r2SCAN+rVV10 run on amorphous-phase Nb2O5, reaction Nb-O + H2S → Nb-SH + H-O of one molecule with one Nb-O bond, one typical bond, r = 1.94 Å, θ(Nb–O–Nb) = 166°, nearest neighbors of attacked Nb: 7 O, of leaving O: 2 Nb (remark: a learned potential made the glass) finished: zero-point vibrational energy correction for the pre-reactive complex with respect to the separated molecule and glass = 0.12 eV
r2SCAN+rVV10 run on amorphous ZrO2, reaction Zr-O + H2S → Zr-SH + H-O of one molecule with one Zr-O bond, at one 2.23 Å bond picked for a low transition state, with the attacked Zr bonded to 6 O, and the leaving O to 4 Zr at angles of 96°, 100° and 121° to the bond (remark: a learned potential made the glass; other bonds change too) finished: zero-point vibrational energy correction for the pre-reactive complex with respect to the separated molecule and glass = 0.14 eV
r2SCAN+rVV10 run on amorphous-phase WO3, reaction W-O + HBr → W-Br + H-O of one molecule with one W-O bond, one typical bond, r = 1.91 Å, θ(W–O–W) = 108°, nearest neighbors of attacked W: 5 O, of leaving O: 2 W (remark: a learned potential made the glass; its cells are open ones, with large voids) finished: zero-point vibrational energy correction for the pre-reactive complex with respect to the separated molecule and glass = 0.03 eV
r2SCAN+rVV10 run on a-SiC:H with 42 at.% H (modeled as Si40C44H60), reaction Si-C + HBr → Si-Br + H-C of one molecule with one Si-C bond, one representative site: d(Si–C) = 1.88 Å, attacked Si neighbors 4 C, leaving C neighbors 2 H + 2 Si, ∠Si–C–X = 107°, 108°, 111° from this bond (remark: the glass is a bond-switching model) finished: zero-point vibrational energy correction for the pre-reactive complex with respect to the separated molecule and glass = 0.05 eV, zero-point contribution to the energy of reaction (referenced to the isolated molecule and pristine glass) = 0.20 eV
r2SCAN+rVV10 run on borophosphosilicate glass (Si28B6P4O75, B:P:Si = 3:2:14), reaction P-O + HBr → P-Br + H-O of one molecule with one P-O bond, at one 1.56 Å bond selected for a low transition-state energy, attacked P coordinated by 4 O, leaving O by 1 B and 1 P, P–O–B angle 110° (remark: the glass is a bond-switching model; other bonds change too; the molecule is no longer intact at the start; includes a lasting rearrangement of the glass) finished: zero-point vibrational energy correction for the pre-reactive complex with respect to the separated molecule and glass = 0.05 eV
r2SCAN+rVV10 run on amorphous-phase As2Se3, reaction As-As + H2 → As-H + H-As of one molecule with one As-As bond, one 2.54 Å As–As bond picked for a low transition state, attacked As bonded to 2 Se and 1 As, leaving As bonded to 2 Se and 1 As at 84° and 99° to the bond (remark: a learned potential made the glass) finished: zero-point vibrational energy correction for the pre-reactive complex with respect to the separated molecule and glass = 0.07 eV, zero-point contribution to the energy of reaction (referenced to the isolated molecule and pristine glass) = 0.14 eV
r2SCAN+rVV10 run on amorphous Na2Si2O5, reaction Na-O + H2 → Na-H + H-O of one molecule with one Na-O bond, at one 2.41 Å bond picked for a low transition state, with the attacked Na bonded to 4 O, and the leaving O to 1 Si and 4 Na at angles of 76°, 89°, 112° and 137° to the bond (remark: a learned potential made the glass) finished: zero-point vibrational energy correction for the pre-reactive complex with respect to the separated molecule and glass = 0.14 eV
r2SCAN+rVV10 run on silicon-rich hydrogenated amorphous silicon nitride (SiN:H) with 13% H (modelled as Si52N56H16), reaction Si-H + NH3 → Si-NH2 + H2 of one molecule with one Si-H bond, at one 1.49 Å bond picked for a low product, with the attacked Si bonded to 1 H, 2 N and 1 Si, and the leaving H to 1 Si (remark: the glass is a bond-switching model) finished: zero-point vibrational energy correction for the pre-reactive complex with respect to the separated molecule and glass = 0.08 eV, zero-point energy correction to the transition-state energy relative to the free gas and the empty glass = -0.03 eV, ZPE of products minus ZPE of reactants (free gas and empty glass as reactants, by-product removed to the gas phase) = -0.16 eV
r2SCAN+rVV10 run on amorphous-phase GeSe2, reaction Se-Se + H2S → Se-SH + H-Se of one molecule with one Se-Se bond, one selected 2.34 Å bond with a low TS, the attacked Se bonded to 1 Se and 1 Ge, the leaving Se bonded to 1 Se and 1 Ge at 102° to the bond (remark: a learned potential made the glass) finished: zero-point vibrational energy correction for the pre-reactive complex with respect to the separated molecule and glass = 0.06 eV, zero-point contribution to the energy of reaction (referenced to the isolated molecule and pristine glass) = 0.05 eV
r2SCAN+rVV10 run on non-crystalline silicon oxycarbide containing 9 atom % C but no H (simulation cell Si42C10O64), reaction Si-C + HCl → Si-Cl + H-C of one molecule with one Si-C bond, one typical bond, r(Si–C) = 1.89 Å, CN(attacked Si) = 2 O + 2 C, CN(leaving C) = 4 Si, θ at C = 82°, 112°, 120° relative to the bond (remark: the glass is a bond-switching model) finished: zero-point vibrational energy correction for the pre-reactive complex with respect to the separated molecule and glass = 0.05 eV, zero-point energy correction to the transition-state energy relative to the free gas and the empty glass = -0.02 eV, zero-point contribution to the energy of reaction (referenced to the isolated molecule and pristine glass) = 0.16 eV
r2SCAN+rVV10 run on amorphous-phase HfSiO4, reaction Hf-O + HBr → Hf-Br + H-O of one molecule with one Hf-O bond, single representative site, r(Hf–O) = 2.11 Å, 6 O on the attacked Hf, 1 Si + 2 Hf on the leaving O, angles to the bond 92°/135° (remark: a learned potential made the glass) finished: zero-point vibrational energy correction for the pre-reactive complex with respect to the separated molecule and glass = 0.08 eV
r2SCAN+rVV10 run on amorphous GeSe, reaction Ge-Se + HF → Ge-F + H-Se of one molecule with one Ge-Se bond, at one 2.4 Å bond picked for a low product, with the attacked Ge bonded to 4 Se, and the leaving Se to 2 Ge at an angle of 94° to the bond (remark: a learned potential made the glass) finished: zero-point vibrational energy correction for the pre-reactive complex with respect to the separated molecule and glass = 0.04 eV, zero-point contribution to the energy of reaction (referenced to the isolated molecule and pristine glass) = -0.01 eV
r2SCAN+rVV10 run on amorphous-phase La2Si2O7, reaction La-O + H2 → La-H + H-O of one molecule with one La-O bond, breaking one 2.36 Å bond picked so that both TS and product lie low in energy, where the target La has 7 bonds to O and the outgoing O has 3 to La, the breaking one meeting the others at 109° and 110° (remark: a learned potential made the glass) finished: zero-point vibrational energy correction for the pre-reactive complex with respect to the separated molecule and glass = 0.16 eV
r2SCAN+rVV10 run on amorphous sp²-bonded BN, reaction B-N + HCl → B-Cl + H-N of one molecule with one B-N bond, at one 1.44 Å bond picked as typical, with the attacked B bonded to 3 N, and the leaving N to 3 B at angles of 110° and 119° to the bond (remark: the glass is a bond-switching model) finished: zero-point vibrational energy correction for the pre-reactive complex with respect to the separated molecule and glass = 0.07 eV, zero-point contribution to the energy of reaction (referenced to the isolated molecule and pristine glass) = 0.17 eV
r2SCAN+rVV10 run on amorphous-phase Ga2O3, reaction Ga-O + NH3 → Ga-NH2 + H-O of one molecule with one Ga-O bond, one representative bond, d(Ga–O) = 2.01 Å, forming ∠Ga–O–Ga = 112° and 136°, attacked Ga bound to 6 O, leaving O to 3 Ga (remark: a learned potential made the glass; other bonds change too; includes a lasting rearrangement of the glass) finished: zero-point vibrational energy correction for the pre-reactive complex with respect to the separated molecule and glass = 0.19 eV, zero-point contribution to the energy of reaction (referenced to the isolated molecule and pristine glass) = 0.13 eV
r2SCAN+rVV10 run on amorphous Si4O5N2, reaction Si-N + H2 → Si-H + H-N of one molecule with one Si-N bond, at one 1.84 Å bond picked for a low transition state and for a low product, with the attacked Si bonded to 3 O and 1 N, and the leaving N to 3 Si at angles of 110° and 142° to the bond (remark: a learned potential made the glass) finished: zero-point vibrational energy correction for the pre-reactive complex with respect to the separated molecule and glass = 0.13 eV, zero-point energy correction to the transition-state energy relative to the free gas and the empty glass = 0.14 eV, zero-point contribution to the energy of reaction (referenced to the isolated molecule and pristine glass) = 0.30 eV
r2SCAN+rVV10 run on porous carbon-doped oxide (SiCOH) with a methyl-to-silicon ratio of 2:3 (Si27C18O45H54 supercell), reaction Si-O + H2S → Si-SH + H-O of one molecule with one Si-O bond, one site chosen for a low-lying TS, d(Si–O) = 1.61 Å, ∠Si–O–Si = 146°, 4 O on the attacked Si, 2 Si on the leaving O (remark: the glass is a bond-switching model) finished: zero-point vibrational energy correction for the pre-reactive complex with respect to the separated molecule and glass = 0.04 eV, zero-point contribution to the energy of reaction (referenced to the isolated molecule and pristine glass) = 0.13 eV
r2SCAN+rVV10 run on hydrogenated amorphous silicon, with 10% H (modelled as H12Si108), reaction Si-Si + HBr → Si-Br + H-Si of one molecule with one Si-Si bond, at one 2.29 Å bond picked as typical, with the attacked Si bonded to 1 H and 3 Si, and the leaving Si to 4 Si at angles of 103°, 113° and 123° to the bond (remark: a learned potential made the glass; some cells of the glass have a lower form) finished: zero-point vibrational energy correction for the pre-reactive complex with respect to the separated molecule and glass = 0.02 eV
r2SCAN+rVV10 run on amorphous-phase Hf2Si2O5N2, reaction Hf-O + NH3 → Hf-NH2 + H-O of one molecule with one Hf-O bond, one site chosen for a low-lying TS, d(Hf–O) = 2.02 Å, ∠Hf–O–Hf = 104°, 6 O on the attacked Hf, 2 Hf on the leaving O (remark: a learned potential made the glass; other bonds change too; includes a lasting rearrangement of the glass) finished: zero-point vibrational energy correction for the pre-reactive complex with respect to the separated molecule and glass = 0.13 eV, zero-point contribution to the energy of reaction (referenced to the isolated molecule and pristine glass) = 0.10 eV